{"compound": "the gas-phase ion-pair formation e⁻ + AsH2(SiMe3) → AsH(SiMe3)⁺ (rearranged) + H⁻ + e⁻", "method": "CCSD(T)//ωB97X-D3(BJ)", "remark": "not checked against measurements", "reaction threshold energy from thermochemistry at 0 K [eV]": 9.89}
{"compound": "zinc-blende gallium arsenide", "system": "B dopant on an As site, charge -2, atom: Ga with 1 B at 2.08 Å and 3 As at 2.53 Å, 2.1 Å from the defect", "method": "r2SCAN ΔSCF", "remark": "such values missed their lab check, which had only other elements; one k-point can split like atoms by about 0.3 eV", "ΔE_B(Ga 2p) relative to the perfect crystal [eV]": -0.98, "initial-state contribution to the Ga 2p core-level shift relative to the perfect crystal [eV]": -0.99, "final-state contribution to the Ga 2p core-level shift relative to the perfect crystal [eV]": 0.01}
{"compound": "isolated Au atom on free-standing monolayer 1H-MoS₂ with one Nb-for-Mo substitution", "system": "adatom binding site, substrate supercell of 81 atoms", "method": "HSE06+rVV10 on r2SCAN+rVV10 geometries", "HOMO level, with the atom-side vacuum level as zero [eV]": -5.92, "LUMO level, with the atom-side vacuum level as zero [eV]": -4.68}
{"compound": "IGZO", "space_group": "No. 10", "system": "In vacancy adjacent to a Si dopant on a Ga site, Ga and Zn ordered in rows, charge -2, C1 symmetry, local vibrational mode: the 2nd highest of 4, mainly a stretch of O-Si", "method": "r²SCAN", "remark": "its lab check passed, but had no case like this", "wave number within the harmonic approximation [cm^-1]": 878, "harmonic vibrational frequency with silicon-30 substituted for the defect's silicon-28 atom [cm^-1]": 867, "harmonic wavenumber after ¹⁶O → ¹⁸O isotopic substitution of one oxygen atom 1.64 Å from the defect's silicon [cm^-1]": 853}
{"compound": "an isolated pair of neutral B and Kr atoms", "system": "lowest electronic state found, classical scattering by the repulsive part of the potential, Kr striking B at rest, by laboratory energy", "method": "scalar-relativistic r2SCAN", "remark": "not checked against measurements", "nuclear stopping cross section at 875 eV [eV Å²]": 447, "nuclear stopping cross section at 2626 eV [eV Å²]": 698, "nuclear stopping cross section at 8752 eV [eV Å²]": 1010, "nuclear stopping cross section at 26256 eV [eV Å²]": 1210}
{"compound": "an As dangling bond (backed by three Ga) near the interface of HfO2 on GaAs(110)", "system": "1.1 Å into the GaAs from interface 2, the lower (110) face of GaAs against HfO2", "method": "HISS", "remark": "one site in one model; the same calculation in HSE06 failed its lab check on Si and SiC", "effective correlation energy U for defect charge q = 0 [eV]": 0.94}
{"compound": "breakdown of CH₃NCH already adsorbed on N/Ti-terminated TiN(100) into CH₃N* and CH*", "method": "r2SCAN+rVV10//rev-vdW-DF2", "remark": "not checked against measurements", "reaction energy at infinite separation of the adsorbed species [eV]": 1.10}
{"compound": "α-AlF₃(01-12) decorated with a single added AlF₃ unit", "system": "reaction Al* + 3 F* + 3 Zn(C2H5)2(g) → Al(C2H5)3(g) + 3 ZnF(C2H5)(g) at the added Al atom (originally bonded to 5 F), 1.92 nm² surface cell", "method": "RPBE//r2SCAN+rVV10", "remark": "r2SCAN+rVV10 missed its lab check on which materials etch", "overall energy of reaction per atom etched [eV]": 3.96}
{"compound": "bare Cu(111)", "system": "Si atom (bonded to 2 N and 2 C) of intact adsorbed SiMe2(NMe2)2, coverage 1.14 per nm²", "method": "r2SCAN ΔSCF on r2SCAN+rVV10 geometries", "remark": "not checked against measurements; the hole is probably overscreened in this small cell", "core-level Si 2p3/2 binding-energy shift (relative to Si bonded to 2 N and 2 C in gaseous SiMe2(NMe2)2, after adding the adsorbate-free surface's work function) [eV]": 0.74, "final-state (screening) part of the Si 2p3/2 shift (relative to Si bonded to 2 N and 2 C in gaseous SiMe2(NMe2)2, after adding the adsorbate-free surface's work function) [eV]": -1.70}
{"compound": "adsorbate-free Ru (0001) facet", "system": "Cl atom (bonded to Hf, and to 2 Ru of the surface; one of 2 alike) of intact adsorbed HfCp2Cl2, adsorbed at a surface density of 0.99 × 10¹⁴ per cm²", "method": "r2SCAN ΔSCF on r2SCAN+rVV10 geometries", "remark": "its lab check passed, but had no case like this; at best metastable, as a reacted form is lower", "Cl 2p3/2 binding energy (referenced to the Fermi level, calibrated to one measured line) [eV]": 199.22}
{"compound": "amorphous SiO2 with 4.1 OH per nm²", "system": "reaction O-H* + Ru(EtCp)2 → O-Ru(EtCp)* + EtCpH (Ru(EtCp)2 = bis(ethylcyclopentadienyl)ruthenium) at a full inhibitor layer of butanoic acid (bound by nPrCOOH + OH* → C4H7O2* + H2O; 3.4 per nm²), less one molecule per cell,, 1.45 nm² cell", "method": "HSE06-D3(BJ)//r2SCAN+rVV10", "remark": "not checked against measurements; an unconfirmed saddle; one patch of a glass that a learned potential made; the slab has a lower form", "E_TS − E(separated reactants) [eV]": 1.38, "activation barrier from the adsorbed state [eV]": 2.17}
{"compound": "otherwise bare In₂O₃(111) slab in the bixbyite structure carrying 10.1 adsorbed HF per nm²", "system": "1.78 nm² surface cell", "method": "rev-vdW-DF2//r2SCAN+rVV10", "remark": "a rebuilt layer, which a real surface needn't reach", "vacuum level offset between the modified and unmodified surfaces (modified minus unmodified), referenced to the bulk-like region of the slab [eV]": 0.48}
{"compound": "bulk GaAs (F-43m) in which 3.12% of the arsenic sites are occupied by sulfur (impurity density 6.9×10²⁰ cm⁻³)", "system": "neutral dopants in a periodic supercell, undoped r2SCAN lattice parameters, without SOC", "method": "r²SCAN", "remark": "not checked against measurements", "v_doped/v_undoped (band velocity at the Fermi surface, supercell folding corrected)": 0.94, "retained spectral weight (unfolded band, Fermi surface) [%]": 76, "sulfur admixture in the band at the Fermi energy [%]": 5.2, "projected weight of the undoped band on the atom to be replaced, at the Fermi surface [%]": 1.2}
{"compound": "interstitial O₂ in a-Ga₂O₃", "system": "q = 0, molecular O₂ (S = 1), no metal–O bonds", "method": "r²SCAN", "remark": "a learned potential made the glass", "distance between the two bonded oxygen atoms [Å]": 1.207, "harmonic wavenumber of the highest localised defect vibration (host immobilised) [cm^-1]": 1582, "mean Bader atomic charge Q_B of the specified O atoms [e]": -0.03}
{"compound": "β-silicon nitride", "space_group": "No. 176", "system": "Sb dopant on a N site, charge +1, spin 1/2, on the N site with 3 Si at a mean 1.74 Å, about Cs symmetry, nucleus: Si with 4 N at 1.72 to 1.74 Å, 4.17 Å from the atom with the most spin, mean of 2 alike", "method": "DD-PBE0 on HSE06 geometries", "remark": "this charge is never the stable one; the isotropic part lacks core polarization", "isotropic ²⁹Si hyperfine parameter A_iso [MHz]": -9.49, "²⁹Si anisotropic HFCC A_aniso (A∥ = A_iso + 2A_aniso) [MHz]": -0.99}
{"compound": "amorphous In-Ga-Zn-O (In:Ga:Zn = 1:1:4)", "system": "O atom (of a hydroxyl; neighbours Zn at 1.99 Å (which has 4 O), Zn at 2.03 Å (5 O); H at 0.969 Å; 0.97 Å from the defect) at interstitial H (charge -1; as a hydroxyl; nearest metals Zn at 2.4 Å, Zn at 2.4 Å, Ga at 3.1 Å, In at 3.4 Å and Ga at 3.4 Å)", "method": "HSE06 ΔSCF on r2SCAN geometries", "remark": "a learned potential made the glass; metals trap two of the electrons, and in HSE06 such forms are almost never as stable as charge +1; without the cell's charged background, about 0.2 eV higher per unit of positive charge", "core-electron binding energy shift ΔCEBE of O 1s from the O mean in the defect-free film [eV]": 0.58}
{"compound": "aniline adsorbed on amorphous Al2O3 with 7.2 OH per nm²", "system": "molecular adsorbate, areal density 0.90 nm⁻²", "method": "r2SCAN+rVV10", "remark": "one small patch, and a learned potential made the glass; the surface is metastable, as it has a lower form", "shortest bond from adsorbate N to surface Al [Å]": 2.11, "largest change in carbon-nitrogen bond length on adsorption [Å]": 0.046, "largest change in nitrogen-hydrogen bond length on adsorption [Å]": 0.012, "largest-magnitude change in C-C bond length on adsorption (signed) [Å]": -0.010}
{"compound": "Ti2AlC", "space_group": "P63/mmc", "system": "O migration by the interstitial mechanism, in the fastest direction, within the (001) plane", "method": "r2SCAN+rVV10 + harmonic transition-state theory on rescaled r2SCAN geometries and vibrations", "remark": "not checked against measurements; one saddle of the network is mostly a move of host atoms, with an assumed prefactor; reaching this path from the most stable site may cost more", "log10 diffusivity (m²/s, T = 100 °C)": -25.6, "log10 diffusivity (m²/s, T = 400 °C)": -16.8, "log10 diffusivity (m²/s, T = 800 °C)": -12.7, "activation energy for diffusion from the Arrhenius slope at 400 °C [eV]": 1.47, "log10 D_0 (D_0 in m²/s, T = 400 °C)": -5.8}
{"compound": "gas-phase reaction Al(CH3CH(CH3)O)(CH3)2 + Si(CH3)(OSiH3)3 → Al(CH3)3 + Si(OSiH3)3(OCH(CH3)2)", "system": "second reactant: a molecular model of a methyl; surface modeled: a low-k organosilicate", "method": "ωB97X-D3(BJ)", "S(products) − S(reactants) at 298 K and 1 bar [J/(mol K)]": -7.3, "ΣZPE(products) − ΣZPE(reactants) [kJ/mol]": -3.9}
{"compound": "amorphous In-Ga-Zn-O (In:Ga:Zn = 4:2:3)", "system": "O atom (bonded to 2 In, 1 Ga and 1 Zn; 2.28 Å from the defect) at an O vacancy holding one H (charge -1; as H on metal; the missing O was bonded to 2 In and 2 Zn; nearest metals Zn at 1.8 Å, Zn at 1.9 Å, In at 2.1 Å, In at 2.5 Å and Zn at 3.6 Å)", "method": "r²SCAN", "remark": "such values missed their lab check; a learned potential made the glass; it may ionize in a larger cell; metals trap two of the electrons, and in HSE06 such forms are almost never as stable as charge +1", "¹⁷O quadrupolar coupling constant C_Q [MHz]": 1.19, "η_Q": 0.15}
{"compound": "hydroxylated monoclinic HfO2(-111), with 2.3 terminal OH and 2.3 bridging OH per nm²", "system": "N atom (bonded to 2 C and Si, and to Hf of the surface) of intact adsorbed SiMe3(NMe2), coverage 0.76 per nm²", "method": "HSE06 ΔSCF on r2SCAN+rVV10 geometries", "remark": "its lab check passed, but had no case like this", "N 1s BE (vs. E_vac of the adsorbate-free surface, one-point calibration to experiment) [eV]": 404.21}
{"compound": "bare W(110)", "system": "reaction PhNMe2 → C8H10N* + H* (by C-H scission; PhNMe2 = N,N-dimethylaniline), 1.13 nm² cell", "method": "r2SCAN+rVV10", "d_TS(C–H) of the bond cleaved in the reaction [Å]": 1.44, "lower limit of the transition-state imaginary frequency [cm^-1]": 1092, "ZPE(TS) − ZPE(separated reactants) [eV]": -0.26}
{"compound": "Si(100)-(2×1), with one H on each dimer atom", "system": "reacted RuO4 (split into O2Ru (on Si) and 2 × O (on Si)), coverage 0.85 per nm²", "method": "r2SCAN on r2SCAN+rVV10 geometries", "remark": "other products may be lower", "change in the vacuum energy level from the adsorbate-free to the adsorbate-covered surface [eV]": 0.19}
{"compound": "2H-molybdenum disulfide", "system": "S vacancy adjacent to an O dopant on a S site, 2H polytype, at the measured lattice, charge 0, atom: O with 3 Mo at 2.04 Å, part of the defect", "method": "HSE06 ΔSCF on r2SCAN geometries", "remark": "such values missed their lab check", "O 1s binding energy minus that of oxygen substituting for sulfur in charge state 0 [eV]": 0.06}
{"compound": "the aqueous equilibrium [Zn(H2O)6]²⁺ + Cl⁻ ⇌ [ZnCl(H2O)5]⁺ + H2O", "method": "LC-ωPBE-D3(BJ)/SMD//B3LYP-D4 with no outer waters", "remark": "the same calculation in ωB97M-V/SMD missed its lab check; the method's mean absolute error on like measurements is 8.8 log units", "log₁₀ K_bind (25 °C)": 8.7}
{"compound": "the reaction N2* → 2 N* on Mo(321)", "method": "optB88-vdW//rev-vdW-DF2", "remark": "the same calculation in rev-vdW-DF2 missed its lab check", "E_a from the adsorbed reactant [eV]": 0.21, "energy of the activated complex relative to the reactant in the gas phase [eV]": -1.58}
{"compound": "β1-ZnNi", "method": "PBEsol", "remark": "not checked against measurements", "areal ballistic conductance for transport normal to the (001) plane [×10¹⁵ S/m²]": 1.07, "areal ballistic conductance for transport normal to the (100) plane [×10¹⁵ S/m²]": 0.707, "areal ballistic conductance for transport normal to the (110) plane [×10¹⁵ S/m²]": 0.614, "areal ballistic conductance for transport normal to the (101) plane [×10¹⁵ S/m²]": 0.791, "areal ballistic conductance for transport normal to the (111) plane [×10¹⁵ S/m²]": 0.744, "average Sharvin conductance per unit area over all plane orientations [×10¹⁵ S/m²]": 0.782}
{"compound": "amorphous In-Ga-Zn oxide (In:Ga:Zn = 5:1:3)", "system": "O atom (bonded to 2 In and 2 Zn; to 3 In and 2 Zn without the defect; 2.62 Å from the defect) at an O vacancy holding two H (charge +2; as one H on metal and a hydroxyl; the missing O was bonded to 3 In and 1 Zn; nearest metals In at 2.0 Å, In at 2.5 Å, In at 2.6 Å, Zn at 2.6 Å and In at 3.6 Å)", "method": "r²SCAN", "remark": "such values missed their lab check; a learned potential made the glass", "¹⁷O quadrupolar coupling constant C_Q [MHz]": -2.08, "η_Q": 0.51}
{"compound": "Ca-substituted wurtzite ZnO (41.7% cation-site substitution)", "system": "fully relaxed Zn₂₈Ca₂₀O₄₈ supercell, one special quasi-random structure", "method": "r2SCAN+rVV10", "remark": "not checked against measurements", "a-axis lattice parameter [Å]": 3.512, "c lattice parameter [Å]": 5.069}
{"compound": "gas-phase reaction W(NtBu)2(OEt)2 → W(NtBu)2(OEt) + OEt", "method": "PBE0-D3(BJ)", "W-O internuclear distance to the outgoing ligand in the undissociated reactant [Å]": 1.887, "total Wiberg-Mayer bond order to the dissociating ligand": 0.84, "relaxed force constant of the breaking bond [N/m]": 399, "net Bader charge on the leaving group in the reactant [e]": -0.58, "bond snapping energy (electronic, unrelaxed fragments) [kJ/mol]": 452}
{"compound": "amorphous GaZnO_x (Ga/Zn = 5/1)", "system": "O atom (neighbours Ga at 1.84 Å (which has 4 O), Ga at 1.91 Å (3 O), Ga at 2.00 Å (5 O); 3.38 Å from the defect) at an O vacancy holding one H (charge 0; as H on metal; the missing O was bonded to 3 Ga; nearest metals Ga at 1.8 Å, Ga at 2.0 Å, Ga at 2.1 Å, Ga at 3.2 Å and Ga at 3.4 Å)", "method": "HSE06 on r2SCAN geometries", "remark": "not checked against measurements; a learned potential made the glass; it may ionize in a larger cell; this form is never the stable one in HSE06", "isotropic ¹⁷O hyperfine constant a_iso [MHz]": -76.8, "¹⁷O hyperfine coupling A_xx (smallest-magnitude principal value) [MHz]": -67.0, "principal value of A(¹⁷O) with the second-largest magnitude [MHz]": -67.2, "principal ¹⁷O HFCC (largest in magnitude) [MHz]": -96.2}
{"compound": "an isolated pair of neutral O and Ga atoms", "system": "lowest electronic state found, relative to the separate atoms", "method": "scalar-relativistic ωB97M-V", "remark": "not checked against measurements", "E_int at R = 0.4 Å [eV]": 955.9, "E_int at R = 0.45 Å [eV]": 671.6, "E_int at R = 0.5 Å [eV]": 483.3, "E_int at R = 0.6 Å [eV]": 266.7, "E_int at R = 0.7 Å [eV]": 156.8, "E_int at R = 0.8 Å [eV]": 94.76}